| compound | system | method | remark | result |
|---|---|---|---|---|
| Al(C₂H₅)₃F adsorbed on Al-terminated γ-TiAl(110) | - | rev-vdW-DF2 | - | shortest C-Al distance (adsorbate C, surface Al) 2.54 angstrom; shortest F-Al distance (adsorbate F, surface Al) 1.82 angstrom; longest Al-C bond length in the adsorbate 2.04 angstrom; maximum C-C bond length within the adsorbate 1.54 angstrom; d(Al–F) in the adsorbate 1.89 angstrom |
| CH₃CH₂CHC on the Al/Sc-terminated (111) surface of Al₃Sc | - | rev-vdW-DF2 | - | shortest C-Al distance (adsorbate C, surface Al) 2.05 angstrom; shortest C-Sc distance (adsorbate C, surface Sc) 2.23 angstrom; maximum C-C bond length within the adsorbate 1.53 angstrom |
| CHCHNH2 adsorbed on Al/Ni-terminated NiAl(110) | - | rev-vdW-DF2 | - | shortest C-Al distance (adsorbate C, surface Al) 1.99 angstrom; shortest C-Ni distance (adsorbate C, surface Ni) 2.05 angstrom; shortest N-Al distance (adsorbate N, surface Al) 2.04 angstrom; longest C-H bond length in the adsorbate 1.11 angstrom; d(C–C) in the adsorbate 1.41 angstrom; d(C–N) in the adsorbate 1.48 angstrom |
| CH₃N(CH₃)CH₂CH(CH₂)O adsorbed on the Al-terminated θ-CuAl₂(001) surface | - | rev-vdW-DF2 | the surface itself rearranges | shortest C-Al distance (adsorbate C, surface Al) 2.02 angstrom; shortest O-Al distance (adsorbate O, surface Al) 1.91 angstrom; shortest N-Al distance (adsorbate N, surface Al) 2.17 angstrom; d(C–C) in the adsorbate 1.52 angstrom; d(C–O) in the adsorbate 1.47 angstrom; longest C-N bond length in the adsorbate 1.49 angstrom |
| CHOH surface species on an Al₃Ti(110) slab with aluminum termination | - | rev-vdW-DF2 | - | shortest C-Al distance (adsorbate C, surface Al) 1.96 angstrom; shortest C-Ti distance (adsorbate C, surface Ti) 2.30 angstrom; shortest O-Al distance (adsorbate O, surface Al) 1.87 angstrom; d(C–H) in the adsorbate 1.09 angstrom; d(C–O) in the adsorbate 1.60 angstrom; d(O–H) in the adsorbate 0.98 angstrom |
| CH₃CH₂C surface species on a RuAl(100) slab with aluminum termination | - | rev-vdW-DF2 | - | shortest C-Al distance (adsorbate C, surface Al) 1.96 angstrom; shortest C-Ru distance (adsorbate C, surface Ru) 2.45 angstrom; maximum C-C bond length within the adsorbate 1.53 angstrom; longest C-H bond length in the adsorbate 1.13 angstrom |
| CF₂(ads) on bare α-phase Al₂O₃(0001) | molecular adsorption, coverage 0.73 nm⁻² | r2SCAN+rVV10 | at best metastable, as a reacted form is lower in r2SCAN+rVV10 | shortest adsorbate–surface C–Al distance 2.02 angstrom; largest change in d(C–F) from the free to the adsorbed molecule -0.010 angstrom |
| CH₃CC on the Al/Rh-terminated (110) surface of RhAl | - | rev-vdW-DF2 | - | shortest C-Al distance (adsorbate C, surface Al) 1.93 angstrom; shortest C-Rh distance (adsorbate C, surface Rh) 2.20 angstrom; maximum C-C bond length within the adsorbate 1.49 angstrom; d(C–H) in the adsorbate 1.10 angstrom |
| C(CHCH₃)CHCHCHCH ring adsorbed on Al/Co-terminated CoAl(110) | - | rev-vdW-DF2 | - | shortest C-Al distance (adsorbate C, surface Al) 2.39 angstrom; shortest C-Co distance (adsorbate C, surface Co) 2.07 angstrom; maximum C-C bond length within the adsorbate 1.51 angstrom |
| CHNH surface species on an Al₃Ta(110) slab with aluminum termination | - | rev-vdW-DF2 | - | shortest C-Al distance (adsorbate C, surface Al) 2.04 angstrom; shortest N-Al distance (adsorbate N, surface Al) 1.98 angstrom; d(C–H) in the adsorbate 1.10 angstrom; d(C–N) in the adsorbate 1.30 angstrom; d(N–H) in the adsorbate 1.03 angstrom |